Q: What does LAK give for chalcopyrite BeSiAs2(110) surface (7.5 Å thin film)?
A: The electron affinity (EA) is 4.6 eV.